Computed values

HSE predicts that tetragonal NiSn$_4$ (space group #139) (-2.4% biaxial strain in the (001) plane) has a density of states within about 0.2 eV of the Fermi level of 0.366 states/eV per atom and a mean in-plane stress, positive in tension of -4.598 GPa.

HSE predicts that tetragonal MnFe$_2$ZnN (space group #123) (-1% biaxial strain in the (110) plane) has a density of states within about 0.2 eV of the Fermi level of 0.234 states/eV per atom, a spin polarisation near the Fermi level of -54.92 %, a largest spin moment on one atom of 3.459 μB, an energy relative to the unstrained cell of 1.213 meV/atom and a mean in-plane stress, positive in tension of -1.926 GPa.

r²SCAN+D3(BJ) gives β-AuSe (space group C2/m) (+1% uniaxial strain along [001]) a density of states within about 0.2 eV of the Fermi level of 0.052 states/eV per atom.

GGA-PBEsol gives MnFe2Co3 (space group P4/mmm) a density of states within about 0.2 eV of the Fermi level of 0.537 states/eV per atom, a spin polarisation near the Fermi level of 19.16 %, a shear modulus (Hill average) of 117.5 GPa, a Young's modulus (Hill average) of 297.6 GPa, an elastic constant C11 of 327.2 GPa and an elastic constant C12 of 158.5 GPa.